Computed values

formula	system	method	remark	result
InGaZnO₄ quenched into the amorphous state at 270 K ps⁻¹	Ga atom (bonded to 4 O; 3.36 Å from the defect) at an O vacancy (charge 0; the missing O was bonded to 2 In and 1 Ga; nearest metals In at 1.0 Å, In at 2.2 Å, Ga at 2.9 Å, Ga at 3.4 Å and Zn at 3.7 Å)	r²SCAN	such values missed their lab check; a learned potential made the glass; the structure isn't a minimum in HSE06	quadrupole coupling C_Q of ⁷¹Ga -7.9 MHz; field-gradient asymmetry η 0.80
amorphous mixed oxide of indium, gallium and zinc in the atomic proportions 2:1:2	Ga atom (bonded to 4 O at 1.79 to 1.91 Å), defect-free, melt-quenched sample 3	LAK on r2SCAN geometries	such values missed their lab check; a learned potential made the glass	quadrupole coupling C_Q of ⁷¹Ga -25.3 MHz
amorphous In-Ga oxide (In:Ga = 1:5)	Ga atom (bonded to 6 O; 3.66 Å from the defect) at an O vacancy holding one H (charge -1; as H on metal; the missing O was bonded to 1 In and 3 Ga; nearest metals Ga at 1.5 Å, Ga at 2.1 Å, Ga at 2.1 Å, In at 2.3 Å and In at 3.5 Å)	LAK on r2SCAN geometries	such values missed their lab check; a learned potential made the glass; metals trap two of the electrons, and in HSE06 such forms are almost never as stable as charge +1	quadrupole coupling C_Q of ⁷¹Ga -16.4 MHz
amorphous mixed oxide of indium, gallium and zinc in the atomic proportions 2:2:1	Ga atom (bonded to 4 O; 3.16 Å from the defect) at interstitial H (charge +1; as a hydroxyl; nearest metals Ga at 2.3 Å, Zn at 2.6 Å, Ga at 2.9 Å, In at 3.1 Å and Ga at 3.2 Å)	HSE06 on r2SCAN geometries	such values missed their lab check; a learned potential made the glass; includes a lasting rearrangement of the glass	quadrupole coupling C_Q of ⁷¹Ga 20.7 MHz
amorphous mixed oxide of indium, gallium and zinc in the atomic proportions 1:3:6	Ga atom (neighbours O at 1.84, 1.90 and 1.91 Å; H at 1.56 Å; nearest metal Zn at 2.91 Å; 1.56 Å from the defect) at an O vacancy holding one H (charge +1; as H on metal; the missing O was bonded to 1 In, 1 Ga and 1 Zn; nearest metals Ga at 2.0 Å, Zn at 2.3 Å, In at 2.7 Å, Zn at 3.3 Å and Zn at 3.5 Å)	HSE06 on r2SCAN geometries	such values missed their lab check; a learned potential made the glass; includes a lasting rearrangement of the glass	quadrupole coupling C_Q of ⁷¹Ga -28.8 MHz; field-gradient asymmetry η 0.77
amorphous In-Ga oxide (In:Ga = 1:2)	Ga atom (bonded to 5 O; to 4 O without the defect; 2.71 Å from the defect) at interstitial H (charge +1; as a hydroxyl; nearest metals Ga at 2.3 Å, In at 2.5 Å, In at 2.5 Å, Ga at 2.7 Å and Ga at 2.9 Å)	r²SCAN	such values missed their lab check; a learned potential made the glass	quadrupole coupling C_Q of ⁷¹Ga -18.3 MHz; field-gradient asymmetry η 0.21
amorphous mixed oxide of indium, gallium and zinc in the atomic proportions 2:3:1	Ga atom (bonded to 4 O at 1.82 to 1.90 Å) (the higher in coupling of 2 such), defect-free, melt-quenched sample 1	LAK on r2SCAN geometries	such values missed their lab check; a learned potential made the glass	quadrupole coupling C_Q of ⁷¹Ga 13.5 MHz
non-crystalline In-Ga oxide of metal composition In:Ga = 1:1	Ga atom (bonded to 4 O at 1.79 to 1.83 Å), defect-free, melt-quenched sample 2	r²SCAN	such values missed their lab check; a learned potential made the glass	quadrupole coupling C_Q of ⁷¹Ga 12.4 MHz; field-gradient asymmetry η 0.31
amorphous mixed oxide of indium, gallium and zinc in the atomic proportions 3:2:1	Ga atom (with a share of the trapped electrons; neighbours O at 1.89, 1.91 and 1.94 Å; nearest metal Zn at 2.70 Å; 1.74 Å from the defect) at an O vacancy (charge 0; the missing O was bonded to 2 In, 1 Ga and 1 Zn; nearest metals Zn at 1.7 Å, Ga at 1.7 Å, In at 2.6 Å, In at 3.0 Å and In at 3.7 Å)	r²SCAN	such values missed their lab check; a learned potential made the glass	quadrupole coupling C_Q of ⁷¹Ga 19.2 MHz; field-gradient asymmetry η 0.40
non-crystalline Ga-Zn oxide of metal composition Ga:Zn = 5:1	Ga atom (bonded to 5 O; 3.17 Å from the defect) at an O vacancy holding one H (charge -1; as H on metal; the missing O was bonded to 3 Ga; nearest metals Ga at 1.5 Å, Ga at 1.7 Å, Ga at 2.1 Å, Ga at 3.2 Å and Ga at 3.4 Å)	LAK on r2SCAN geometries	such values missed their lab check; a learned potential made the glass; metals trap two of the electrons, and in HSE06 such forms are almost never as stable as charge +1	quadrupole coupling C_Q of ⁷¹Ga 19.7 MHz
amorphous-phase Ga₂O₃	Ga atom (bonded to 5 O at 1.87 to 2.11 Å), defect-free, melt-quenched sample 1	r2SCAN with semicore states	such values missed their lab check; a learned potential made the glass	quadrupole coupling C_Q of ⁷¹Ga -16.7 MHz
non-crystalline Ga-Zn oxide of metal composition Ga:Zn = 1:2	Ga atom (bonded to 4 O; 3.58 Å from the defect) at interstitial H (charge +1; as a hydroxyl; nearest metals Ga at 2.4 Å, Zn at 2.5 Å, Zn at 2.6 Å, Ga at 2.8 Å and Zn at 3.1 Å)	LAK on r2SCAN geometries	such values missed their lab check; a learned potential made the glass	quadrupole coupling C_Q of ⁷¹Ga -10.6 MHz
amorphous Ga-Zn oxide (Ga:Zn = 1:5)	Ga atom (bonded to 4 O at 1.79 to 1.94 Å) (the higher in coupling of 2 such), defect-free, quenched sample 2	HSE06 on r2SCAN geometries	such values missed their lab check; a learned potential made the glass; the sign means little, as η is near 1	quadrupole coupling C_Q of ⁷¹Ga -20.7 MHz
amorphous In-Ga-Zn oxide (In:Ga:Zn = 1:3:2)	Ga atom (bonded to 5 O; 3.84 Å from the defect) at an O vacancy (charge 0; the missing O was bonded to 1 Ga and 3 Zn; nearest metals Zn at 1.4 Å, Ga at 1.6 Å, Zn at 2.0 Å, Zn at 2.0 Å and Ga at 3.1 Å)	HSE06 on r2SCAN geometries	such values missed their lab check; a learned potential made the glass	quadrupole coupling C_Q of ⁷¹Ga 20.8 MHz
amorphous mixed oxide of indium, gallium and zinc in the atomic proportions 3:1:1	Ga atom (bonded to 6 O; 4.00 Å from the defect) at an O vacancy holding one H (charge +1; as H on metal; the missing O was bonded to 2 In and 1 Zn; nearest metals In at 1.8 Å, Zn at 1.9 Å, In at 2.1 Å, In at 3.3 Å and Zn at 3.4 Å)	LAK on r2SCAN geometries	such values missed their lab check; a learned potential made the glass; includes a lasting rearrangement of the glass	quadrupole coupling C_Q of ⁷¹Ga -26.3 MHz
amorphous In-Ga-Zn oxide (In:Ga:Zn = 10:1:1)	Ga atom (bonded to 4 O at 1.79 to 1.86 Å), defect-free, quenched sample 1	LAK on r2SCAN geometries	such values missed their lab check; a learned potential made the glass	quadrupole coupling C_Q of ⁷¹Ga -18.5 MHz
amorphous mixed oxide of indium, gallium and zinc in the atomic proportions 2:1:1	Ga atom (bonded to 5 O; 3.81 Å from the defect) at an O vacancy holding one H (charge -1; as H on metal; the missing O was bonded to 1 In, 1 Ga and 1 Zn; nearest metals In at 2.2 Å, In at 2.6 Å, Ga at 3.3 Å, Zn at 3.6 Å and Ga at 3.8 Å)	HSE06 on r2SCAN geometries	such values missed their lab check; a learned potential made the glass; it may ionize in a larger cell; metals trap two of the electrons, and in HSE06 such forms are almost never as stable as charge +1; includes a lasting rearrangement of the glass	quadrupole coupling C_Q of ⁷¹Ga 12.6 MHz
amorphous In-Ga-Zn oxide (In:Ga:Zn = 2:1:3)	Ga atom (bonded to 4 O; 3.16 Å from the defect) at interstitial H (charge -1; as H on metal; nearest metals Zn at 1.6 Å, Zn at 1.9 Å, Zn at 2.8 Å, Zn at 3.0 Å and In at 3.1 Å)	LAK on r2SCAN geometries	such values missed their lab check; a learned potential made the glass; the structure isn't a minimum in HSE06; usually not the lowest form at this charge; the sign means little, as η is near 1	quadrupole coupling C_Q of ⁷¹Ga 6.6 MHz
amorphous In-Ga-Zn oxide (In:Ga:Zn = 1:1:2)	Ga atom (bonded to 4 O at 1.82 to 1.89 Å), defect-free, quenched sample 2	r2SCAN with semicore states	such values missed their lab check; a learned potential made the glass	quadrupole coupling C_Q of ⁷¹Ga -13.7 MHz
amorphous mixed oxide of indium, gallium and zinc in the atomic proportions 1:2:1	Ga atom (bonded to 4 O at 1.87 to 1.92 Å), defect-free, melt-quenched sample 4	LAK on r2SCAN geometries	such values missed their lab check; a learned potential made the glass	quadrupole coupling C_Q of ⁷¹Ga -11.9 MHz
amorphous mixed oxide of indium, gallium and zinc in the atomic proportions 4:1:1	Ga atom (bonded to 5 O at 1.87 to 2.00 Å), defect-free, melt-quenched sample 3	r2SCAN with semicore states	such values missed their lab check; a learned potential made the glass	quadrupole coupling C_Q of ⁷¹Ga 15.9 MHz
amorphous mixed oxide of indium, gallium and zinc in the atomic proportions 1:4:1	Ga atom (bonded to 5 O; 3.62 Å from the defect) at an O vacancy (charge +2; the missing O was bonded to 2 In and 1 Ga; nearest metals Ga at 2.2 Å, In at 2.5 Å, In at 2.6 Å, Ga at 3.1 Å and In at 3.4 Å)	LAK on r2SCAN geometries	such values missed their lab check; a learned potential made the glass	quadrupole coupling C_Q of ⁷¹Ga 22.3 MHz
non-crystalline Ga-Zn oxide of metal composition Ga:Zn = 2:1	Ga atom (neighbours O at 1.82, 1.88 and 1.94 Å; H at 1.58 Å; nearest metal Zn at 2.88 Å; 1.58 Å from the defect) at interstitial H (charge -1; as H on metal; nearest metals Ga at 1.6 Å, Ga at 1.9 Å, Ga at 2.6 Å, Zn at 2.7 Å and Zn at 3.2 Å)	LAK on r2SCAN geometries	such values missed their lab check; a learned potential made the glass; usually not the lowest form at this charge; the sign means little, as η is near 1	quadrupole coupling C_Q of ⁷¹Ga 27.0 MHz; field-gradient asymmetry η 0.93
non-crystalline Ga-Zn oxide of metal composition Ga:Zn = 1:1	Ga atom (bonded to 5 O; 1.90 Å from the defect) at an O vacancy (charge +2; the missing O was bonded to 2 Ga and 1 Zn; nearest metals Ga at 1.9 Å, Ga at 2.0 Å, Zn at 2.2 Å, Zn at 3.1 Å and Ga at 3.2 Å)	r²SCAN	such values missed their lab check; a learned potential made the glass	quadrupole coupling C_Q of ⁷¹Ga 5.5 MHz; field-gradient asymmetry η 0.23